DFT results

According to r²SCAN, CaCu4Zn [F-43m] has a N(E_F) of 0.57 per eV per atom.

At the r²SCAN level, MgHgS2 [Pna21] shows an energy separation between the two highest valence bands of 0.00 eV.

According to r²SCAN, CaCoHf2N4 [Cmcm] has a number of electrons in occupied 3d states per Co atom of 7.4, a band center ε_3d − E_VBM of occupied Co states of -2.96 eV, a number of electrons in occupied 5d states per Hf atom of 2.1, a band center ε_5d − E_VBM of occupied Hf states of -4.03 eV, a number of electrons in occupied 2p states per N atom of 4.3 and a band center ε_2p − E_VBM of occupied N states of -3.72 eV.

According to r²SCAN, Rh2TiGe [I4/mmm] has a R(450 nm) of 56 %, a R(550 nm) of 52 %, a R(633 nm) of 53 % and a R(650 nm) of 52 %.